PbSnSTe (space group P4/mmm) by optB88-vdW (remark: without LO-TO splitting) => maximum zone-center phonon frequency (no LO-TO splitting) 92 cm^-1
TaVN2 (space group P-3m1) by PBE => calculated bandgap energy 0.00 eV
orthorhombic HfO6Sr2Zr (space group Pmm2, orthorhombic) by PBE => CBM effective mass 0.59 mₑ
monoclinic BGaP4Y2 (space group Pm, monoclinic) by PBEsol => calculated bandgap energy 0.00 eV
tetragonal Cd3O8Sn3Zn2 (space group P4mm, tetragonal) by rev-vdW-DF2 => density of states N(E) averaged over approximately E_F ± 0.4 eV 0.177 states/eV per atom
InGa5N4As2 (space group Cm), -3% uniaxial strain along [010] by PBEsol => mean atomic volume 15.0 Å3/atom
monoclinic Ge4Ni3Pd (space group P21/m, monoclinic) by r2SCAN (remark: doubtful: it includes the strain energy of another functional's geometry) => enthalpy of formation -0.29 eV atom⁻¹
tetragonal AsGa3N2 (space group I-4m2, tetragonal), -4.5% equibiaxial strain in (100), other strain components zero by AM05 => density of states N(E) averaged over approximately E_F ± 0.2 eV 0.078 states/eV per atom, strain energy per atom 60.07 meV per atom, mean biaxial stress (tension positive) -16.08 GPa